Computed values

| Compound | System | Method | Remark | Gallium-71 quadrupolar coupling C_Q [MHz] |
|---|---|---|---|---|
| a-In-Ga-O (cation ratio In:Ga = 1:5) | Ga atom (bonded to 5 O at 1.93 to 1.95 Å), defect-free, melt-quenched sample 4 | HSE06 on r²SCAN geometries | such values missed their lab check; a learned potential made the glass | 23.2 |
| a-In-Ga-O (cation ratio In:Ga = 1:2) | Ga atom (bonded to 4 O at 1.82 to 1.92 Å) (the lower in coupling of 2 such), defect-free, melt-quenched sample 6 | HSE06 on r²SCAN geometries | such values missed their lab check; a learned potential made the glass | 10.5 |